DFT results

cubic MoTi₂Nb (Fm-3m, cubic) | rev-vdW-DF2 | density of states within about 0.2 eV of the Fermi energy: 1.855 states/eV per atom | Fermi velocity averaged over the Fermi surface: 3.900 10⁵ m/s | arithmetic mean of the Voigt and Reuss shear moduli: 8.19 GPa | aggregate Young's modulus Y (VRH): 24.15 GPa | elastic stiffness coefficient c11: 200.9 GPa | elastic stiffness coefficient c12: 141.6 GPa
Y2ZrIn2 (Immm) | LDA (VWN) | density of states within about 0.2 eV of the Fermi energy: 1.134 states/eV per atom
HfNbCr4 (F-43m), +3% biaxial strain in the (110) plane | HSE | density of states within about 0.2 eV of the Fermi energy: 0.420 states/eV per atom | ΔE vs. the undeformed cell: 24.29 meV/atom | average in-plane normal stress (+ tensile, − compressive): 8.499 GPa
hexagonal ordered Ta₂Ge₀.₅Si₀.₅N (P-6m2, hexagonal) | N12 | density of states within about 0.2 eV of the Fermi energy: 0.421 states/eV per atom
TaInS2 (P-6m2), +2.4% uniaxial strain along [0001], other dimensions held | WC | density of states within about 0.2 eV of the Fermi energy: 0.357 states/eV per atom | Fermi velocity averaged over the Fermi surface: 5.177 10⁵ m/s | uniaxial stress (tension positive): 2.739 GPa
tetragonal Ni₂PdWGe₂ (P4mm, tetragonal) | GGA-PBEsol | density of states within about 0.2 eV of the Fermi energy: 0.772 states/eV per atom | arithmetic mean of the Voigt and Reuss shear moduli: 59.80 GPa | aggregate Young's modulus Y (VRH): 163.7 GPa | elastic stiffness coefficient c11: 251.1 GPa | elastic stiffness coefficient c12: 180.4 GPa | elastic stiffness coefficient c13: 175.1 GPa
orthorhombic CuPtMoTi (Pmmm, orthorhombic) | HSE | density of states within about 0.2 eV of the Fermi energy: 0.505 states/eV per atom | Fermi velocity averaged over the Fermi surface: 5.082 10⁵ m/s
cubic Sc₄O (Pm-3m, cubic) | HSE (remark: doubtful) | density of states within about 0.2 eV of the Fermi energy: 1.325 states/eV per atom
tetragonal AlCu₂ (P4/nmm, tetragonal) | r²SCAN | density of states within about 0.2 eV of the Fermi energy: 0.358 states/eV per atom | direction-averaged Drude plasma frequency: 9.454 eV | in-plane Drude plasma frequency: 9.982 eV | ħω_p,c: 8.300 eV | ⟨ρλ⟩ (orientational average): 6.460 10⁻¹⁶ Ω m² | ρ0λ within the basal plane: 5.759 10⁻¹⁶ Ω m²
hexagonal In₃Ag₄Cu (P-6m2, hexagonal) | r²SCAN (remark: doubtful) | density of states within about 0.2 eV of the Fermi energy: 0.375 states/eV per atom
PdNi2AgSn2 (Cmmm) | GGA-PBEsol | density of states within about 0.2 eV of the Fermi energy: 0.503 states/eV per atom
tetragonal NbZrAs (I4/mmm, tetragonal), +1.6% biaxial strain in the (001) plane | HSE | density of states within about 0.2 eV of the Fermi energy: 0.436 states/eV per atom | ΔE vs. the undeformed cell: 9.786 meV/atom | average in-plane normal stress (+ tensile, − compressive): 4.968 GPa
tetragonal IrScSi₃ (I4mm, tetragonal) | PBEsol+SOC | density of states within about 0.2 eV of the Fermi energy: 0.317 states/eV per atom
hexagonal InV₄C₂Sb (P-6m2, hexagonal) | HISS+SOC | density of states within about 0.2 eV of the Fermi energy: 0.358 states/eV per atom
WC-type RuB, +2.4% biaxial strain in the (11-20) plane | rev-vdW-DF2 | density of states within about 0.2 eV of the Fermi energy: 0.291 states/eV per atom | Fermi velocity averaged over the Fermi surface: 6.301 10⁵ m/s | ΔE vs. the undeformed cell: 23.96 meV/atom | average in-plane normal stress (+ tensile, − compressive): 15.18 GPa
rhombohedral RhLa₂ (R-3m, rhombohedral), -0.8% biaxial strain in the (0001) plane | LDA (remark: doubtful: it relaxed to a cell whose proportions differ from the given one's by over 8%) | density of states within about 0.2 eV of the Fermi energy: 0.975 states/eV per atom | Fermi velocity averaged over the Fermi surface: 4.058 10⁵ m/s | ΔE vs. the undeformed cell: 0.615 meV/atom | average in-plane normal stress (+ tensile, − compressive): -0.446 GPa